calcium magnesium phosphide (CaMg2P2) in P-3m1, #164 | DFT (r2SCAN) | vibrational free energy (50 K): 44 meV/atom | vibrational free energy (100 K): 42 meV/atom | vibrational free energy (200 K): 30 meV/atom | vibrational free energy (298 K): 9 meV/atom | vibrational free energy (600 K): -98 meV/atom | vibrational free energy (1000 K): -297 meV/atom
In2Ga3As3S3 in Pmm2, #25, conduction electrons | HSE06 with spin–orbit coupling | Seebeck coefficient at 600 K (doping 1e+18 per cm³): -333 μV/K | Seebeck coefficient at 600 K (doping 1e+19 per cm³): -155 μV/K | Seebeck coefficient at 600 K (doping 1e+20 per cm³): -65 μV/K